First-principles data

Task: estimate the r²SCAN+U result for InGaTiF$_6$ (indium gallium titanium fluoride) (space group C2, monoclinic).
Answer: calculated minimum vertical gap between the valence and conduction bands 2.26 eV

Q: What does r2SCAN meta-GGA give for Pd5Ag4 (space group I4/mmm)?
A: The average volume per atom is 15.9 Å^3/atom.